Formula  Space group  System  observed  Functional  Result
CuHg2Cd8MoTe8Se4  Cm, monoclinic  -  -  r²SCAN+rVV10  density 6.20 g/cm³; energy above competing phases 143 meV/atom; cohesive energy 2.55 eV/atom
CsCl-type FeRh  -  (210)-oriented surface  -  DFT (r2SCAN)  surface energy 2.4 J/m2
LiBaMgSiN3  C2/m  -  -  r²SCAN+rVV10  formation energy -1.1 eV/atom
Bi2Ti2O7  I-42d, tetragonal  -  -  DFT-PBEsol  formation energy -2.3 eV/atom
Rb2NaGdH6  Fm-3m, cubic  -  -  DFT (r2SCAN)  volume 19 Å³/atom
Co5Pt4  I4/mmm, tetragonal  -  -  DFT (r2SCAN)  formation energy -0.1 eV/atom
MoBeSi  Pnma, orthorhombic  -  -  DFT (r2SCAN)  volume 12 Å³/atom
Pt33Te31  R3m  -  -  r²SCAN+rVV10  shear modulus 28 GPa; Young's modulus 74 GPa
CaLaAl2O5F  Cmc21  -  -  DFT (r2SCAN)  volume 11 Å³/atom
half-Heusler HfNiSn  -  -  shear modulus = 65.9 GPa (half-Heusler, isotropic polycrystal, printed as c44, RUS), Young's modulus = 161.1 GPa (half-Heusler, polycrystal, hot-pressed, RUS)  r²SCAN+rVV10  shear modulus 89 GPa; Young's modulus 220 GPa
CsBaMgF5  P4/nmm, tetragonal  -  -  r²SCAN+rVV10  mean surface energy of the equilibrium shape 0.36 J/m²; share of the equilibrium shape on its main form of face 57 %; flatness of the equilibrium shape 2.85; elongation of the equilibrium shape 1; sphericity of the equilibrium shape 0.76; formation energy of a 5 nm particle -3.750 eV per atom
Ac4Be3O9  Amm2, orthorhombic  -  -  HSEsol  formation energy -3.2 eV/atom
Zr6ON2  Pnnm, orthorhombic  (110)-oriented surface  -  DFT (r2SCAN)  surface energy 2.0 J/m2
chalcopyrite CuAlTe2  -  -  -  r²SCAN+rVV10  formation energy -0.4 eV/atom
In5Al7N7  P3m1, trigonal  -  -  DFT (r2SCAN)  formation energy -1.2 eV/atom
ZnHfTe  P4/nmm, tetragonal  -  -  DFT-PBEsol  formation energy -0.3 eV/atom
Ta3Co3GaSiAs  C2221, orthorhombic  -  -  hybrid DFT (HSE06)  calculated band gap 1.3 eV
CaSiTeO6  P6322  -  -  DFT (r2SCAN)  volume 12 Å³/atom
MgSnF6  R-3  (01-12) surface, against: Si  -  r²SCAN+rVV10  semilocal ionisation energy 11.38 eV; semilocal electron affinity 5.08 eV
CdSiF6  R-3  -  -  hybrid DFT (HSE06)  calculated least direct gap 7.75 eV
La3IrIn5  P-62m, hexagonal  -  -  DFT (r2SCAN)  formation energy -0.7 eV/atom
CsSc12Se15  P-62m, hexagonal  -  -  DFT (r2SCAN)  bulk modulus 35 GPa
Cs2InAlF6  Fm-3m, cubic  -  -  HSEsol  volume 18 Å³/atom
rock-salt GeSe  Fm-3m  -  -  DFT-PBEsol  shear modulus 50 GPa; Young's modulus 120 GPa